Calculated properties

With HSE12s, we obtain for orthorhombic Ru2CuAl3 (Cmmm) a V/N of 13.0 Å³ per atom.
With r2SCAN+D3(BJ), we obtain for tetragonal La2TiNbGe2 (P-4m2) a V/N of 23.1 Å³ per atom.
With HSE, we obtain for rhombohedral Ba2SrMn2O8 (R-3m) (biaxial ε∥ = -1.5%, (0001) plane) a calculated energy gap of 3.41 eV.
Calculations on tetragonal Mn3Co4Pb (I4/mmm) with PET-OMat-S (machine-learned potential) yield a G_Hill of 78.61 GPa, a Young's modulus (Voigt–Reuss–Hill average) of 204.1 GPa, an elastic stiffness c11 of 284.1 GPa, an elastic stiffness c12 of 80.77 GPa, an elastic stiffness c13 of 135.0 GPa and an elastic stiffness c33 of 246.4 GPa.